crystal	symmetry	method	polycrystalline Poisson's ratio ν (Hill average)	polycrystalline longitudinal elastic wave velocity v<sub>l</sub> [km/s]	polycrystalline shear wave velocity [km/s]	Debye temperature Θ<sub>D</sub> from the average sound velocity [K]
NaPd<sub>2</sub>	Fd-3m	HSE	0.288	4.351	2.375	301.1
VNb<sub>6</sub>In	Pm-3	GGA-PBEsol	0.322	5.650	2.894	372.1
Ba<sub>2</sub>HfTaO<sub>6</sub>	Fm-3m	GGA-PBEsol	0.278	5.948	3.299	454.9
ScCdPd4	F-43m	HSE	0.338	4.639	2.297	297.9
LiNbOsSn	F-43m	DFT-LDA	0.312	5.232	2.735	365.8
Ba<sub>2</sub>AlAu	Amm2	GGA-PBEsol	0.387	2.511	1.080	112.4
V<sub>2</sub>MoRh	Fm-3m	HSE	0.312	6.661	3.482	485.7
HfPtCu<sub>4</sub>	F-43m	GGA-PBEsol	0.330	4.713	2.373	336.4
NiAlP	F-43m	r²SCAN	0.339	6.763	3.341	471.2
NiIn<sub>4</sub>	Pm-3m	GGA-PBEsol	0.353	3.462	1.648	191.8
CsPN<sub>2</sub>	Fd-3m	r²SCAN	0.194	7.938	4.894	670.5
TiPdSi	F-43m	GGA-PBEsol	0.327	6.279	3.184	418.7